1. Sc4AuAg2Cd (R-3m, rhombohedral): optPBE-vdW E_f -0.44 eV atom⁻¹
2. HfTiGe4 (Amm2): rMS-RPBEl (remark: doubtful: it includes the strain energy of another functional's geometry) E_f -0.50 eV atom⁻¹
3. BaAuP (I-4m2, tetragonal): DFT (LDA) (remark: doubtful: it includes the strain energy of another functional's geometry) E_f -0.85 eV atom⁻¹
4. NbSeS (C2/m): rev-vdW-DF2 (remark: doubtful: it includes the strain energy of another functional's geometry) E_f -1.05 eV atom⁻¹
5. HfGeO4 (hafnium germanate) (I41/amd, tetragonal): hybrid DFT (HSE06) E_f -2.76 eV atom⁻¹
6. Zr4CuAs (P4/mcc): DFT (PBEsol) E_f -0.54 eV atom⁻¹
7. NbVC2 (P4/mmm, tetragonal), superlattice period 1 + 1: rMS-RPBEl E_f -0.46 eV atom⁻¹
8. Zr8NiPtGa2 (P422, tetragonal): DFT (PBEsol) E_f -0.52 eV atom⁻¹
9. MnCo3Al4 (P4/mmm, tetragonal): DFT (PBEsol) E_f -0.53 eV atom⁻¹
10. alpha-manganese(II) selenide (Fm-3m, cubic): RPA@PBEsol (remark: not the ground state; doubtful: it includes the strain energy of another functional's geometry) E_f -0.73 eV atom⁻¹ [measured: formation enthalpy -177.9 kJ/mol (α, 298.15 K, evaluated from high-temperature and solubility data)]
11. Y2RuZnC (P4/mmm): r2SCAN-L (remark: doubtful: it includes the strain energy of another functional's geometry) E_f -0.48 eV atom⁻¹
12. SnHgSe2, sheet: PBEsol+D3 (remark: doubtful: it includes the strain energy of another functional's geometry) E_f -0.05 eV atom⁻¹
13. Ti3Sn (Pm-3m, cubic): hybrid DFT (HSE06) (remark: doubtful: it includes the strain energy of another functional's geometry) E_f -0.28 eV atom⁻¹
14. Ir2PtNi (I-4m2, tetragonal): AM05 (remark: doubtful: it includes the strain energy of another functional's geometry) E_f 0.01 eV atom⁻¹
15. FeCoNiPt (Pmm2), 1 + 1 superlattice: PET-OMat-S (machine-learned potential) E_f -0.15 eV atom⁻¹
16. TiMnCo4Sn2 (P4/mmm), 1 + 1 superlattice: DFT (LDA) (remark: doubtful: it includes the strain energy of another functional's geometry) E_f -0.20 eV atom⁻¹